DFT results

YWN3 (space group Ama2), (100) surface, 5.6 Å film by DFT-LDA => electron affinity χ 2.79 eV
GaAl2BN4 (space group I-4), (100) surface, 4.2 Å film by mTASK => electron affinity χ 2.61 eV
Al1 As3 In2 (10$\bar{1}$0) surface (space group P6$_3$mc), 10.9 Å thick by HISS => electron affinity χ 3.80 eV
Ag1 C2 K1 (110) surface (space group P4/mmm), 12.0 Å thick by HSE06 hybrid DFT => electron affinity χ 2.38 eV
Pb1 S2 Sn1 (100) surface (space group Pmmn), 8.2 Å thick by DFT (PBEsol) => electron affinity χ 3.51 eV
CsZnAs (space group C2/m), (010) surface, 10.4 Å film by r2SCAN meta-GGA => electron affinity χ 2.12 eV
SrInAlGe2 (space group P3m1), (11-20) surface, 4.4 Å film by optB88-vdW => electron affinity χ 3.73 eV
Cu1 Gd1 S2 (100) surface (space group P2$_1$/c), 12.5 Å thick by r2SCAN meta-GGA => electron affinity χ 3.18 eV
Pd1 S1 (101) surface (space group P4$_2$/mmc), 9.1 Å thick by r2SCAN meta-GGA => electron affinity χ 5.23 eV
Te1 Zn1 (space group R$\bar{3}$m), two-dimensional (2D) nanosheet, layer count 2 by rSCAN => electron affinity χ 4.09 eV; vs lab value: Te1 Zn1 (F-43m): electron affinity 3.5 eV (300 K)
Cd1 O3 Sr2 (001) surface (space group Immm), 10.4 Å thick by HSE06 hybrid DFT => electron affinity χ 1.18 eV
F12 Mn1 Ta2, neutral fluorine vacancy defect (site 6 of 6) in a sheet, 30-atom host supercell by optB88-vdW => electron affinity χ 4.46 eV
Ge1 O2 (010) surface (space group Pna2$_1$), 7.2 Å thick by BEEF-vdW => electron affinity χ 5.81 eV
Ba2 N2 Ni1 (001) surface (space group I4/mmm), 12.6 Å thick by HSE06 hybrid DFT => electron affinity χ 0.93 eV
Fr4RbBr5 (space group Immm), (100) surface, 10.2 Å film by DFT (PBEsol) => electron affinity χ 1.75 eV
Cd1 Hg2 Mg1 Te4 (11$\bar{2}$0) surface (space group R3m), 11.5 Å thick by HSE12 => electron affinity χ 3.91 eV
Hg1 Se1 (space group Pnma), two-dimensional (2D) nanosheet, layer count 3 by rVV10 => electron affinity χ 4.96 eV
Pb5 Se6 Sn1 (space group Amm2), two-dimensional (2D) nanosheet, layer count 2 by BEEF-vdW (remark: doubtful) => electron affinity χ 3.29 eV
Hf1 S6 Zr2 (11$\bar{2}$0) surface (space group P$\bar{3}$m1), 4.7 Å thick by HSE06 hybrid DFT => electron affinity χ 4.56 eV
Ag1 S1 Se1 Y1 (100) surface (space group P2$_1$), 12.5 Å thick by DFT (PBEsol) => electron affinity χ 3.75 eV
Ag1 O4 V1 Zn1 (100) surface (space group I$\bar{4}$), 5.1 Å thick by HISS => electron affinity χ 3.77 eV
Ga2 In1 N5 Sc2 (100) surface (space group C2/m), 10.4 Å thick by DFT (PBEsol) => electron affinity χ 4.40 eV
Cl1 Cr1 S1 (space group Pmmn), two-dimensional (2D) nanosheet, 1 layer thick by LDA+U => electron affinity χ 6.05 eV
Be1 H2 (110) surface (space group I$\bar{4}$2d), 11.1 Å thick by PBEsol+D3 => electron affinity χ 3.96 eV
Ca1 Mg1 S2 (001) surface (space group Cmcm), 8.2 Å thick by SG4 => electron affinity χ 1.89 eV
Cs2CeI6 (space group Fm-3m), (111) surface, 20.3 Å film by DFT (PBEsol) => electron affinity χ 4.93 eV
Ag1 Cs1 K1 Sb1 (110) surface (space group Ama2), 12.8 Å thick by HISS => electron affinity χ 2.70 eV
Cs1 H1 (10$\bar{1}$0) surface (space group P6$_3$/mmc), 18.6 Å thick by DFT-LDA => electron affinity χ 0.68 eV
Al1 In1 O3 (11$\bar{2}$0) surface (space group R3c), 5.1 Å thick by r2SCAN meta-GGA => electron affinity χ 4.44 eV
HgZn4S2Te3 (space group R3m), (11-20) surface, 6.2 Å film by HSE06 hybrid DFT => electron affinity χ 3.51 eV
Pb3Sn2S3Se2 (space group I4mm), (100) surface, 8.4 Å film by HSE06 hybrid DFT => electron affinity χ 3.37 eV
Se5 Tl2 (110) surface (space group C2/m), 12.3 Å thick by r2SCAN meta-GGA (remark: doubtful: this method may have relaxed the cell to another structure than the given one) => electron affinity χ 3.63 eV